At the r²SCAN+rVV10 level, a single platinum atom adsorbed on a suspended InSe monolayer (remark: not checked against measurements) shows a defect formation energy in the neutral charge state, with the Pt chemical potential set by fcc Pt of 1.81 eV.
According to r²SCAN+rVV10, polar orthorhombic (Pca21) Hf0.5Zr0.5O2 with Cr on 6.25% of the cation sites and compensating vacancies on 1.56% of the O sites (σ = 0, single SQS configuration, Hf15Zr15Cr2O63) has an ECN of Cr of 5.4, a mean Cr bond length of 2.003 angstrom, an ECN of Hf of 6.6, a mean Hf bond length of 2.125 angstrom, an ECN of Zr of 6.6 and a mean Zr bond length of 2.139 angstrom.
According to r2SCAN, the (013) TB in MnP-type NiSi (remark: not checked against measurements; the work of separation may be too high; may not be converged) has a work of separation per unit area of 3.24 J/m2.
According to r²SCAN ΔSCF on HSE06 geometries, a Si atom (bonded to 3 Si at 2.28 to 2.35 Å; 0.0 Å from the defect's centre; 1.2 Å into the Si from the interface) at a Si dangling bond (backed by three Si, a centre of the Pb family) (charge -1; 1.2 Å into the Si from the interface) in a stack of model structure 2 for the SiO2-on-Si(001) system (remark: atoms' shifts narrowly missed their lab check; one small model of the interface; the frozen core made Si's shifts 12% too large in test molecules) has a Si 2p core-level shift relative to the mean binding energy inside defect-free Si of -1.50 eV.
At the BEEF-vdW on rescaled rev-vdW-DF2 geometries level, Zn in place of one Si atom 4.2 Å below the Si-terminated TaSi2(10-12) surface (remark: the same calculation in rev-vdW-DF2 missed its lab check on pure metals) shows an energy to replace one silicon atom with zinc using the elemental solids as reservoirs of 1.10 eV.
At the harmonic transition-state theory on rev-vdW-DF2 level, CC(O)CCO* → 2 CCO* on Mo(321) (remark: this method missed its lab check on barriers) shows a log10 k_fwd (s⁻¹) at 200 °C of 3.0, a log10 k_fwd (s⁻¹) at 300 °C of 4.9, a log10 k_fwd (s⁻¹) at 400 °C of 6.3 and a log10 of the backward rate constant in site⁻¹ s⁻¹ at 300 °C and unit coverages of 0.4.
According to r²SCAN with HSE06 band edges, S on F's site in rutile MgF2 (P42/mnm) (remark: a charge may not be stable; the host's gap may be too narrow; this method missed its lab check) has a transition level ε(0/+1) measured from the VBM of 2.84 eV and a transition level ε(0/+1) measured down from the CBM of 6.63 eV.
At the HISS level, an O vacancy near the interface of Si4O5N2 on Si(001) (4.7 Å into the amorphous Si4O5N2 from interface 1, total charge +1, reaction: among the atoms of Si-H-Si, a step that breaks Si-H and forms N-H) (remark: one path at one site in one model; the products have a lower arrangement; not checked against measurements) shows an energy difference between final and initial states, E_f − Ei of 2.20 eV.
At the r²SCAN+rVV10 level, a surface Hf atom (bonded to 5 O; 0.9 Å below the surface's top heavy atom; one of 4 alike) of bare monoclinic-phase HfO2 (001) substrate (remark: the surface is metastable, as it has a lower form) shows a shortest Hf–O bond of 1.95 angstrom and a longest Hf–O bond length of 2.26 angstrom.
At the r2SCAN level, the O-Al pair (O_i–Al_Ga) in beta-Ga2O3 (C2/m) (defect charge -2, Ga site with CN = 6, host d(Ga–O) = 1.94–2.08 Å) shows an O Bader charge (one atom, 3.8 Å from the defect center) of -1.28 e, an O Bader charge (one atom, 3.9 Å from the defect center) of -1.40 e and an O Bader charge (one atom, 4.1 Å from the defect center) of -1.31 e.
At the HSE06-D3(BJ)//r²SCAN+rVV10 level, the reaction Ru(PhEt)(Et-chd) → Ru(PhEt)* + Et-chd (Ru(PhEt)(Et-chd) = (1-ethyl-1,4-cyclohexadiene)(ethylbenzene)ruthenium) at a full inhibitor layer of acetic acid (bound by AcOH + NH2* → C2H3O2* + NH3; 4.3 per nm²) on amorphous Si3N4 film surface with NH2 and NH site densities of 4.3 and 4.3 nm⁻², respectively (in-plane cell area 1.16 nm²) (remark: not checked against measurements; a spectator ligand has slipped on or left its metal; its edge-sharing tetrahedra may be unusually reactive; one patch of a glass that a learned potential made; the separated products may be too high; the slab has a lower form) shows a ΔE, separated reactants → separated products of 1.90 eV.
At the r²SCAN+rVV10 level, a free-standing (101) film of 8 cation layers cut from polar orthorhombic (Pca21) ZrO2 (polar axis c, with 3 × (O replaced by NH) on each face per 37 Å² cell, faces named by its polarization as cut) (remark: not checked against measurements; the film left that phase as it relaxed, and what it became depends on the search) shows a slab excess energy over the bulk crystal and isolated NH3 and H2O at 0 K, divided by the combined area of both faces of 3.210 J/m2, a relative energy (references: monoclinic P21/c bulk, free NH3 and free H2O, 0 K) of 963.4 meV per cation and a ΔE_rxn of the bare slab with NH3, evolving H2O, per O exchanged for NH (negative if exothermic) of 0.823 eV.
At the ωB97M-V//ωB97X-D3(BJ) level, gaseous Ir(OMe)2 (name: dimethoxoiridium) (remark: not checked against measurements; a ground state's spin is unsure) shows a VIE of 8.14 eV, an adiabatic IE of 7.47 eV, an EA_v of 1.11 eV and an EA_ad of 1.77 eV.
According to PBEsol ΔSCF on r²SCAN+rVV10 geometries, a Mo atom (in ClMoO2; bonded to 2 O and Cl, and to W of the surface) of the adsorbed product of the step MoO2Cl2 → MoO2Cl* + Cl* on clean W(110) surface (adsorbate coverage of 0.88 per nm²) (remark: its lab check passed, but had no case like this; its calibration, in a metal, may not carry over; the product may have lower forms; less sure for a transition metal in a compound) has a Mo 3d5/2 core-electron binding energy (CEBE) from EF on a scale anchored to one measured line of 228.44 eV.
At the r2SCAN level, grain-boundary Mn in fcc Cu (Σ19 symmetric tilt, (331) plane, [1-10] axis) (on an Cu site in the boundary plane, one solute per 1.11 nm²) (remark: this method missed its lab check) shows a segregation energy relative to a substitutional site in bulk Cu (negative = favorable segregation) of -0.13 eV.
According to ωB97M-V/SMD//B3LYP-D4, the second intermediate in the aqueous cleavage of the Ge-O bond of GeF3-OSiH3 (a cluster model of SiGe's oxide) by H3PO4 (3 further explicit waters, etchant at 1 mol/L, associative path; at this point: adduct) has a Wiberg index of the scissile Ge–O bond to the leaving group of 0.58, an intrinsic atomic orbital (IAO) charge on the Ge center of 1.82 e and an IAO partial charge of the leaving oxygen atom of -0.96 e.